Within HSE06 on r2SCAN geometries, a Zn atom (bonded to 4 O at 1.86 to 2.10 Å) in amorphous gallium zinc oxide with an atomic Ga:Zn ratio of 2:1 (quenched, defect-free, sample ID 3) (remark: such values missed their lab check; a learned potential made the glass) is found to have a nuclear quadrupole coupling constant C_Q of ⁶⁷Zn of -31.4 MHz.
A Zn atom (bonded to 3 O; 3.88 Å from the defect) at interstitial H (charge -1; as H on metal; nearest metals Ga at 1.6 Å, Zn at 1.9 Å, Zn at 3.1 Å, In at 3.2 Å and In at 3.3 Å) in amorphous phase of In-Ga-Zn-O with 2:1:3 cation stoichiometry was studied in LAK on r2SCAN geometries (remark: such values missed their lab check; a learned potential made the glass; usually not the lowest form at this charge; includes a lasting rearrangement of the glass), where its nuclear quadrupole coupling constant C_Q of ⁶⁷Zn equals 51.8 MHz.
Within LAK on r2SCAN geometries, a Zn atom (bonded to 4 O; 2.78 Å from the defect) at an O vacancy (charge +2; the missing O was bonded to 1 In and 3 Zn; nearest metals Zn at 2.1 Å, Zn at 2.1 Å, In at 2.5 Å, Zn at 2.8 Å and In at 3.3 Å) in amorphous In-Zn oxide (In:Zn = 1:3) (remark: such values missed their lab check; a learned potential made the glass) is found to have a nuclear quadrupole coupling constant C_Q of ⁶⁷Zn of 34.0 MHz.
Within DFT-r2SCAN, a Zn atom (neighbours O at 1.97, 1.99 and 2.00 Å; H at 1.71 Å; nearest metal Ga at 3.06 Å; 1.71 Å from the defect) at interstitial H (charge -1; as H on metal; nearest metals Zn at 1.7 Å, In at 1.8 Å, In at 2.6 Å, In at 3.3 Å and Ga at 3.7 Å) in amorphous phase of In-Ga-Zn-O with 3:2:1 cation stoichiometry (remark: such values missed their lab check; a learned potential made the glass; usually not the lowest form at this charge; the sign means little, as η is near 1) is found to have a nuclear quadrupole coupling constant C_Q of ⁶⁷Zn of -9.7 MHz and a quadrupolar asymmetry of 0.92.